Cs2ZrI6 (space group Fm-3m) | PBEsol | computed band-gap energy 1.7 eV